DFT results

FeIr4 (C2/m, no. 12), -1% biaxial strain in the (001) plane; hybrid DFT (HSE06); DOS within ~0.4 eV of E_F: 0.505 states/eV per atom; max. atomic spin moment m_s: 3.529 Bohr magnetons
Ni6HfGe4 (P-6m2, no. 187); vdW-DF-cx; DOS within ~0.4 eV of E_F: 0.503 states/eV per atom
Mo5Ge3 (I4/mcm, no. 140), at 4 GPa; DFT (PBEsol); DOS within ~0.4 eV of E_F: 0.665 states/eV per atom
Ti5Pb3 (P63/mcm), -1.2% uniaxial strain along [0001]; DFT (PBEsol); DOS within ~0.4 eV of E_F: 1.028 states/eV per atom; E_strained − E_unstrained: 1.790 meV/atom; applied uniaxial stress (σ > 0 for tension): -2.263 GPa